DFT results

Q: What does r2SCAN meta-GGA give for Ti<sub>3</sub>TaNi<sub>12</sub> in No. 187?
A: The crystallographic density D<sub>x</sub> is 9.24 g/cm^3, the energy relative to competing phases is 14 meV/atom, the cohesive energy (E<sub>coh</sub>) is 5.29 eV/atom and the D(E<sub>F</sub>) is 0.25 per eV per atom.

Q: What does r²SCAN+rVV10 give for GaZnHgAgSe4 in I-4, No. 82?
A: The atomic volume is 25 A^3/atom.

Q: What does r2SCAN meta-GGA give for Al<sub>8</sub>C<sub>3</sub>N<sub>4</sub> in No. 8?
A: The magnetization M is 0.0 μB per atom.

Q: What does r²SCAN+rVV10 give for the (0001) surface of ErCl2 in P63/mmc?
A: The surface energy σ is 0.1 J/m^2.

Q: What does r²SCAN+rVV10 give for the (10-14) surface of Mg3Ge2Se2 in R-3m?
A: The vacuum work function is 3.0 eV.

Task: estimate the r2SCAN meta-GGA result for Ti<sub>3</sub>Ir<sub>4</sub>Al in No. 139.
Answer: bulk modulus B<sub>0</sub> 247 GPa

Q: What does the study of a magnetic slab (r²SCAN) give for Heusler Co2MnSb in Fm-3m?
A: The surface moment enhancement Δm of the element with the largest magnetic moment is 0.18 μB.

Task: estimate the r2SCAN meta-GGA result for an isolated Cu impurity in Ti<sub>4</sub>C<sub>3</sub>N in No. 221.
Answer: solution energy of Cu relative to its pure element 2.60 eV, enthalpy of solution of Cu at saturation 2.60 eV, Cu impurity relaxation volume Ω<sub>rel</sub> 10.7 Å³ and change in heat of solution ΔH<sub>sol</sub> on going from the elemental reference to saturation 0.00 eV

Q: What does r²SCAN+rVV10 give for NaCaAlTeO6 in P21?
A: The rigidity modulus is 104 GPa and the Young modulus is 259 GPa.

Task: estimate the r2SCAN meta-GGA result for the (012) Ti<sub>10</sub>O<sub>19</sub> surface in No. 2.
Answer: surface energy σ 1.1 J/m^2

Task: estimate the r2SCAN meta-GGA result for HfTi<sub>4</sub>O<sub>10</sub> in No. 136.
Answer: magnetization M 0.0 μB per atom

Q: What does r2SCAN meta-GGA give for interstitial C in Mo2Ni3Ge in P63/mmc?
A: The binding energy of a single interstitial C atom is -1.74 eV, the ΔV<sub>rel</sub>(C_i) is 9.4 Å³ and the C-induced change in net cell magnetic moment (one atom added) is 0.61 μB.

Task: estimate the r2SCAN meta-GGA result for GdSn2TaV8O28 in Pc.
Answer: ΔE<sub>f</sub> -2.6 eV/atom

Task: estimate the HSE06 with spin-orbit coupling result for GeSi in No. 164.
Answer: difference between the direct and fundamental band gaps (HSE06+SOC) 0.03 eV and HSE06 band gap reduction due to spin-orbit coupling 0.09 eV

Task: estimate the r2SCAN meta-GGA result for Mo2Zn3Ga in P4132.
Answer: crystallographic density D<sub>x</sub> 9.15 g/cm^3, energy relative to competing phases 87 meV/atom, cohesive energy (E<sub>coh</sub>) 3.13 eV/atom and D(E<sub>F</sub>) 0.29 per eV per atom

Task: estimate the r2SCAN meta-GGA result for K<sub>3</sub>W<sub>3</sub>O<sub>10</sub> in No. 63.
Answer: atomic volume 14 A^3/atom